Task: estimate the r2SCAN meta-GGA result for Y6AgAl2 (Immm).
Answer: elastic stiffness C11 95.4 GPa, elastic stiffness C12 34.7 GPa, elastic stiffness C13 33.2 GPa, elastic stiffness C22 91.5 GPa, elastic stiffness C23 36.2 GPa and elastic stiffness C33 75.1 GPa